First-principles data

- graphite (C) (No. 194), neutral fluorine interstitial (F_i), 48-atom cell, chemical potentials of the pure elements: vdW-DF-C09 (remark: doubtful: it includes the strain energy of another functional's geometry) ΔE_f 0.11 eV